CrNi2 (No. 63), on the lattice of WNi2
functional: DFT (PBEsol)
remark: without LO-TO splitting
highest-frequency Γ mode without LO–TO splitting: 225 cm-1

full-Heusler YPd2Sn, at 10 GPa
functional: r2SCAN meta-GGA
remark: without LO-TO splitting
highest-frequency Γ mode without LO–TO splitting: 195 cm-1

BaO (P63/mmc)
functional: HSE06 hybrid DFT
theoretical bandgap energy: 3.46 eV
observed: BaO (rocksalt, Fm-3m): band gap 4.0 eV

Cu2AgNi3O6 (No. 12)
functional: DFT (PBEsol)
magnetic moment per atom: 0.23 Bohr magnetons per atom

Pb3HgTe4 (P4/mmm)
functional: r2SCAN+rVV10
theoretical bandgap energy: 0.00 eV

GeSiC2 (No. 115), at 4 GPa
functional: DFT (PBEsol)
cell volume per atom: 10.9 A^3/atom

Ba2CdTe2F2 (No. 115)
functional: DFT-LDA
cell volume per atom: 26.4 A^3/atom

Sc2O (No. 186)
functional: DFT (PBEsol)
frequency of the lowest Γ-point optical mode (negative values denote imaginary frequencies): 38.66 cm-1